Calculations on Sn₃NbS₅Se₃ in #156 with r²SCAN+D3(BJ) yield a volume of 22.8 A^3/atom.
With PET-OMAD-S (machine-learned potential), we obtain for Ba₂NbTiO₆ in #123 (biaxially strained by +1% in the (110) plane) a volume of 13.3 A^3/atom.
Calculations on TaNbSb2O10 in Pm with GGA-PBEsol yield a volume of 13.8 A^3/atom.
With PBE+D3(BJ), we obtain for Co₃Ni₂Ge₂Si₃ in #65 a volume of 11.9 A^3/atom.